Computed values

- WS₂, W recoil, 2H, PKA with 6 S neighbours, 150 atoms, T = 0 K, r2SCAN+rVV10 lattice, ≈3° from the reverse of one bond vector, 42° from the closest bond vector, θc = 47°, passing 1.3 Å from the S atom 3.8 Å ahead: r2SCAN molecular dynamics (remark: not checked against measurements; from the kinematics of one head-on collision with a free atom) threshold H ion energy for any lasting displacement damage 908 eV, threshold He ion energy for any lasting displacement damage 236 eV, threshold B ion energy for any lasting displacement damage 93.9 eV, threshold F ion energy for any lasting displacement damage 58.0 eV, threshold Ar ion energy for any lasting displacement damage 33.6 eV, threshold As ion energy for any lasting displacement damage 23.9 eV
- AlSb (F4̄3m), Sb recoil, 144-atom cell, T = 0 K, struck atom bound to 4 Al atoms, initial momentum tilted about 3° from [1̄1̄1̄] and 3° from the direction of a bonding partner, Al atom 2.7 Å forward along the recoil axis at a lateral offset of 0.1 Å: r2SCAN molecular dynamics (remark: not checked against measurements; the damage lies in a narrow window, as a stronger kick left none; from the kinematics of one head-on collision with a free atom) threshold H ion energy for any lasting displacement damage 319 eV, threshold He ion energy for any lasting displacement damage 84.4 eV, threshold B ion energy for any lasting displacement damage 34.7 eV, threshold F ion energy for any lasting displacement damage 22.3 eV, threshold Ar ion energy for any lasting displacement damage 14.0 eV, threshold As ion energy for any lasting displacement damage 11.0 eV